Formula; System; Theory; Remark; 0 K thermochemical threshold energy [eV]
gas-phase dissociative ionization e⁻ + PtCl2(cod) → PtCl2⁺ + cod + 2 e⁻; cod: 1,5-cyclooctadiene; PBE0-D3(BJ)//ωB97X-D3(BJ); not checked against measurements; 13.82
the gas-phase dissociative ionization e⁻ + Y(OAc)3 → Y(OAc)2⁺ + OAc + 2 e⁻; -; PBE0-D3(BJ)//ωB97X-D3(BJ); not checked against measurements; 11.06
the gas-phase dissociative ionization e⁻ + BCl2(NiPr2) → BCl(NiPr2)⁺ + Cl + 2 e⁻; -; B2GP-PLYP-D3(BJ)//ωB97X-D3(BJ); not checked against measurements; 10.84
the gas-phase dissociative electron attachment e⁻ + Nb(NtBu)(OH) → Nb(NtBu) + OH⁻; -; CCSD(T)//ωB97X-D3(BJ); "not checked against measurements; a ground state's spin is unsure"; 3.11
gas-phase ion-pair formation e⁻ + Si(GeH3)(NMe2)3 → Si(NMe2)3⁺ + GeH3⁻ + e⁻; -; r2SCAN-D4//ωB97X-D3(BJ); not checked against measurements; 6.41
gas-phase dissociative ionization e⁻ + Ga(OH)(Me-amd)2 → Ga(OH)(Me-amd)⁺ + Me-amd + 2 e⁻; Me-amd: N,N'-dimethylacetamidinato; ωB97M-V//ωB97X-D3(BJ); not checked against measurements; 9.42
gas-phase dissociative electron attachment e⁻ + MgCp(NEt2) → MgCp + NEt2⁻; -; r2SCAN-D4//ωB97X-D3(BJ); not checked against measurements; 2.17
gas-phase dissociative ionization e⁻ + Zr(NHMe)(NMe2)3 → Zr(NHMe)(NMe2)2 + NMe2⁺ (rearranged) + 2 e⁻; -; r2SCAN-D4//ωB97X-D3(BJ); not checked against measurements; 9.46
the gas-phase ion-pair formation e⁻ + SiH3(NsBu2) → SiH3⁻ + NsBu2⁺ (rearranged) + e⁻; -; CCSD(T)//ωB97X-D3(BJ); not checked against measurements; 6.93
gas-phase ion-pair formation e⁻ + CoCp(C2H4) → Co(C2H4)⁺ + Cp⁻ + e⁻; -; CCSD(T)//ωB97X-D3(BJ); "not checked against measurements; spin-contaminated"; 8.71
gas-phase dissociative ionization e⁻ + V(NtBu)F3 → V(NtBu)F2 + F⁺ + 2 e⁻; -; r2SCAN-D4//ωB97X-D3(BJ); "not checked against measurements; the double hybrid and the other functionals disagree"; 22.95
gas-phase dissociative ionization e⁻ + Pd(OH)(hfac) → Pd(OH)⁺ + hfac + 2 e⁻; hfac: hexafluoroacetylacetonato; B2GP-PLYP-D3(BJ)//ωB97X-D3(BJ); not checked against measurements; 12.37
gas-phase DEA pathway from TaCl₄(NiPr₂) to the fragment anion NiPr₂⁻ and its neutral counterpart TaCl₄; -; PBE0-D3(BJ)//ωB97X-D3(BJ); not checked against measurements; 2.58
gas-phase ion-pair formation e⁻ + AsMe2(OiPr) → AsMe2⁻ + OiPr⁺ (rearranged) + e⁻; -; B2GP-PLYP-D3(BJ)//ωB97X-D3(BJ); not checked against measurements; 8.16
gas-phase dissociative ionization e⁻ + ZnMe(NMe2) → ZnMe + NMe2⁺ (rearranged) + 2 e⁻; -; ωB97M-V//ωB97X-D3(BJ); not checked against measurements; 8.71
the gas-phase dissociative ionization e⁻ + Ru(CO)3(NH3) → Ru(CO)2(NH3)⁺ + CO + 2 e⁻; -; CCSD(T)//ωB97X-D3(BJ); "not checked against measurements; a large triples correction"; 8.40
gas-phase dissociative ionization e⁻ + Ti(GeH3)(NMe2)3 → Ti(NMe2)3 + GeH3⁺ + 2 e⁻; -; PBE0-D3(BJ)//ωB97X-D3(BJ); not checked against measurements; 10.47
gas-phase dissociative ionization e⁻ + La(NH2)(NMe2)2 → La(NMe2)2 + NH2⁺ + 2 e⁻; -; PBE0-D3(BJ)//ωB97X-D3(BJ); not checked against measurements; 14.94
gas-phase dissociative electron attachment e⁻ + Ti(SiMe3)(OMe)3 → Ti(OMe)3 + SiMe3⁻; -; PBE0-D3(BJ)//ωB97X-D3(BJ); not checked against measurements; 1.23
gas-phase dissociative ionization e⁻ + Mo(vtms)(CO)5 → Mo(vtms)(CO)4 + CO⁺ + 2 e⁻; vtms: vinyltrimethylsilane; B2GP-PLYP-D3(BJ)//ωB97X-D3(BJ); "not checked against measurements; a structure keeps a stray imaginary mode"; 15.29
gas-phase dissociative electron attachment e⁻ + BMe2(OPh) → BMe(OPh)⁻ + CH3; -; B2GP-PLYP-D3(BJ)//ωB97X-D3(BJ); not checked against measurements; 4.03
gas-phase dissociative ionization e⁻ + Y(NH2)(OEt)2 → Y(NH2)(OEt)⁺ + OEt + 2 e⁻; -; CCSD(T)//ωB97X-D3(BJ); "not checked against measurements; a structure keeps a stray imaginary mode"; 10.38
gas-phase dissociative electron attachment e⁻ + IrCp(NCMe) → Ir(NCMe) + Cp⁻; NCMe: acetonitrile; B2GP-PLYP-D3(BJ)//ωB97X-D3(BJ); not checked against measurements; 3.16
gas-phase dissociative ionization e⁻ + ZnCl2(NCMe) → ZnCl2⁺ + MeCN + 2 e⁻; NCMe: acetonitrile; CCSD(T)//ωB97X-D3(BJ); not checked against measurements; 12.41